Computed values

Q: What does rev-vdW-DF2//r²SCAN+rVV10 give for the reaction O-H* + Hf(NEtMe)4 → O-Hf(NEtMe)3* + HNEtMe (Hf(NEtMe)4 = tetrakis(ethylmethylamido)hafnium) at a full inhibitor layer of bis(dimethylamino)dimethylsilane (bound by SiMe2(NMe2)2 + H* → SiC4H12N* + C2H7N; 2.1 per nm²), less one molecule per cell, on amorphous SiO2 surface bearing 4.1 OH groups per nm² (in-plane cell area 1.45 nm²) (remark: not checked against measurements; one patch of a glass that a learned potential made; the reference layer relaxed to a lower form; the slab has a lower form)?
A: The transition-state energy relative to the separated reactants is -0.47 eV, the surface reaction barrier starting from the adsorbed state is 0.38 eV, the reaction energy before product desorption, relative to the separated reactants is -1.64 eV and the overall energy change of reaction from isolated reactants to isolated products is -1.24 eV.